## single C atom inserted into amorphous Ru₃₇Ta₃₇N₂₆, in one cell, at the highest saddle of the easiest endless path, with nearby atoms Ru 1.83, Ru 1.88, Ru 2.02, Ru 2.11 Å away, without zero-point energy
RPBE on rescaled r2SCAN geometries results
remark: not checked against measurements; an unconverged hop may be higher; for H in metallic glasses such barriers are mostly above the measured ones; a learned potential made the glass
permeation activation energy per atom relative to diamond: 1.41 eV
diffusion energy barrier: 1.69 eV

## single Br atom inserted into amorphous Ta₂N, ensemble average over cells, no zero-point contribution
RPBE on rescaled r2SCAN geometries results
remark: not checked against measurements; a cell of the glass isn't fully settled; the settled glass's own saddles weren't calculated, which makes the barrier unsure; an unconverged hop may be higher; for H in metallic glasses such barriers are mostly above the measured ones; a learned potential made the glass
Ea for permeation from Br₂(g) per atom: 4.54 eV

## an extra O atom in amorphous NbN, in one cell, at the highest saddle of the easiest endless path, with nearby atoms Nb 2.09, Nb 2.13, Nb 2.21, Nb 2.29, Nb 2.36 Å away, without zero-point energy
DFT-r2SCAN results
remark: not checked against measurements; a cell of the glass isn't fully settled; the settled glass's own saddles weren't calculated, which makes the barrier unsure; for H in metallic glasses such barriers are mostly above the measured ones; a learned potential made the glass
overall activation barrier per atom for permeation from triplet O₂ in the gas phase: -1.41 eV
diffusion energy barrier: 2.91 eV

## single C atom inserted into amorphous Ta₄N, in one cell, at the highest saddle of the easiest endless path, with nearby atoms Ta 2.01, Ta 2.02, Ta 2.11, Ta 2.20 Å away, without zero-point energy
DFT-r2SCAN results
remark: not checked against measurements; a cell of the glass isn't fully settled; the settled glass's own saddles weren't calculated, which makes the barrier unsure; for H in metallic glasses such barriers are mostly above the measured ones; a learned potential made the glass
permeation activation energy per atom relative to diamond: 0.76 eV

## single C atom inserted into amorphous Ta₅₀Si₂₀N₃₀, in one cell, at the highest saddle of the easiest endless path, with nearby atoms Si 1.91, Ta 2.11, Ta 2.15, Ta 2.33, Ta 2.53 Å away, without zero-point energy
RPBE on rescaled r2SCAN geometries results
remark: not checked against measurements; a cell of the glass isn't fully settled; the settled glass's own saddles weren't calculated, which makes the barrier unsure; for H in metallic glasses such barriers are mostly above the measured ones; a learned potential made the glass
permeation activation energy per atom relative to diamond: 2.18 eV

## single Cl atom inserted into amorphous W₄N, ensemble average over cells, no zero-point contribution
DFT-r2SCAN results
remark: not checked against measurements; an unconverged hop may be higher; for H in metallic glasses such barriers are mostly above the measured ones; a learned potential made the glass
Ea for permeation from Cl₂(g) per atom: 3.94 eV

## single H atom inserted into amorphous Ta₄N, in one cell, at the highest saddle of the easiest endless path, with nearby atoms Ta 1.79, Ta 1.92, Ta 1.98, N 2.04 Å away, without zero-point energy
DFT-r2SCAN results
remark: not checked against measurements; for H in metallic glasses such barriers are mostly above the measured ones; a learned potential made the glass
Ea for permeation from H₂(g) per atom: 0.13 eV
diffusion energy barrier: 0.73 eV